First-principles data

1. o-ZrO2 (Pca2₁, polar), (001) film, +2% biaxial strain, homogeneous switching via the tetragonal phase: HSE06 on r2SCAN+rVV10 geometries (remark: not checked against measurements) energy barrier to polarisation reversal, ΔE_b 41.1 meV per formula unit
2. acid dissociation [Cu(C2H3N3)(H2O)2]⁺(aq) ⇌ [Cu(C2H3N3)(OH)](aq) + H2O + H⁺(aq), ligand, in any protonation state: 1,2,4-triazole: PBE0-D3(BJ)/SMD//B3LYP-D4 with 12 explicit outer waters (remark: the same calculation in ωB97M-V/SMD missed its lab check; the method's mean absolute error on like measurements is 2.2 log units; a structure keeps a stray imaginary mode) pKa value at 25 °C 5.7
3. near-interface oxygen vacancy in a-Al2O3/a-SiO2, 0.6 Å deep in the a-Al2O3 layer measured from interface 1, bonded to 1 Al and 1 Si: HSE06 (remark: one site in one model; a metastable level; this method missed its lab check; includes rebonding) vertical charge transition level above the VBM of amorphous Al2O3 (charge +1 → 0) 5.26 eV, Franck-Condon relaxation energy in charge state 0 after the vertical transition from +1 3.23 eV, vertical charge transition level above the VBM of amorphous Al2O3 (charge 0 → +1) 0.43 eV, Franck-Condon relaxation energy in charge state +1 after the vertical transition from 0 1.59 eV, configuration-coordinate difference ΔQ between the +1 and 0 charge states 7.2 amu^½ Å
4. elementary step N2H4* + F* → NH2NH* + HF* on Rh(111): rev-vdW-DF2 d(N–H) at the transition state for the bond being cleaved 1.70 Å, length of the forming H-F bond in the transition state 0.98 Å, ν‡ (magnitude of the imaginary frequency, fixed slab) 127 cm^-1, net atomic Bader charges summed over the adsorbate in the transition state -0.26 e, ZPE(TS) − ZPE(reactant state) -0.06 eV
5. elementary step CCHCHCHC* + * → CHCHC* + CHC* on Si-terminated NiSi2(111): harmonic transition-state theory on RPBE//rev-vdW-DF2 (remark: the surface itself rearranges) 200 °C forward rate constant, log10(k/s⁻¹) -0.6, 300 °C forward rate constant, log10(k/s⁻¹) 1.8, 400 °C forward rate constant, log10(k/s⁻¹) 3.4
6. TiF(NH3) + F⁻ channel of DEA to gaseous TiF2(NH3): PBE0-D3(BJ)//ωB97X-D3(BJ) (remark: not checked against measurements; a ground state's spin is unsure) minimum energy thermochemically required for the reaction at 0 K 3.29 eV
7. α-cristobalite SiO2(101) with 4.9 single silanols per nm², reaction O-TaCl4* + BEt3 → O-TaEtCl3* + BEt2Cl (ligand swap with a co-reactant; following O-H* + TaCl5 → O-TaCl4* + HCl; the grafted Ta is bonded to one O and one OH of the surface), 1.63 nm² cell: RPBE//r2SCAN+rVV10 (remark: not checked against measurements; a higher saddle may lie on the way) activation barrier from the adsorbed state 1.01 eV, TS energy vs. separated reactants 1.48 eV, reverse barrier from the adsorbed products 0.60 eV, maximum uphill energy along the full pathway through desorption, from any state to any later one 1.48 eV
8. TiO2 in the rutile structure with Al on 2 of the Ti sites and 1 O site left vacant in 24 formula units, lowest arrangement found, stress-free, space group Amm2: HSE06 on r2SCAN+rVV10 geometries (remark: not checked against measurements) theoretical bandgap energy 3.48 eV
9. sapphire (aluminum oxide), carbon–hafnium complex (C_O–Hf_Al), C1-symmetric defect with net charge -1: r2SCAN average distance between the defect C atom and 2 neighboring Al atoms 1.862 Å, total spin magnetic moment 0 μ_B
10. polar Pca2₁ phase of Hf0.5Zr0.5O2 with 3.12 cat.% Ba and compensating vacancies on 1.56% of O sites, (111) film, +1% biaxial strain, one Zr16Hf15BaO63 SQS: r2SCAN (remark: not checked against measurements) orientationally averaged static dielectric constant, clamped cell 25.2, low-frequency dielectric constant along the growth direction at constant strain 24.3, average high-frequency dielectric constant ε_∞ 4.84, ε_aa(0) at fixed strain, a being the long axis 21.7, ε_22^S (static) 26.8, ε_c at fixed strain (static, polar axis) 27.0
11. O(2×1)/Mo(110) with threefold-hollow adsorption at θ_O = 0.5, C atom (bonded to H and 2 C; one of 5 alike) of intact adsorbed PhSH, adsorbate coverage of 0.89 per nm²: r2SCAN ΔSCF on r2SCAN+rVV10 geometries (remark: its lab check passed, but had no case like this) C 1s binding energy (referenced to the Fermi level, calibrated to one measured line) 284.44 eV
12. gaseous CoH2⁻, triplet, anion of: cobalt dihydride: ωB97X-D3(BJ) E_ZPE 0.249 eV